DFT results

crystal	symmetry	system	method	remark	result
ZrNi12	I4/mmm, no. 139	neutral Ni vacancy defect (Vac_Ni) (12-fold site), Zr-rich limit, 26-atom supercell	r2SCAN+rVV10	doubtful: it includes the strain energy of another functional's geometry	formation energy 1.38 eV
Nb5SiAs2	I4/mcm	(100) surface, 10.0 Å film	r²SCAN	-	surface energy 1.91 J m⁻²
SnSb2Te4	R-3m, no. 166	Pb substitutional on Sn (Pb_Sn), 1 out of 4	HSE06	-	calculated largest gap near E_F 0.552 eV; calculated highest occupied to lowest unoccupied eigenvalue gap 0.552 eV
NiAs-type aluminum monophosphide	-	-	GGA-PBEsol	-	DOS within ~0.2 eV of E_F 0.182 states/eV per atom; average electron speed at the Fermi level 5.728 10⁵ m/s
chalcopyrite ZnGeSb2	I-42d	-	HSE06	-	calculated largest gap near E_F 0.486 eV; calculated highest occupied to lowest unoccupied eigenvalue gap 0.486 eV
KMnSbI6	P312, no. 149	-	MACE-MPA-0 (machine-learned potential)	-	lowest zone-center optical phonon frequency (negative if imaginary) 24.98 cm-1
Mn5Si3	P63/mcm, no. 193	Co substitutional on Mn (Co_Mn) (15-fold site), 1 out of 20	GGA-PBEsol	doubtful	unit-cell parameter a 6.671 Å; lattice constant c 4.560 Å; average of the 15 shortest interatomic distances from the doping site 2.664 Å; ΔV_atom/V_atom 0.971 %
Ba2SrCa	F-43m	Cd substituting for Ca, 1 in 8	GGA-PBEsol	-	substitution energy E_sub -0.12 eV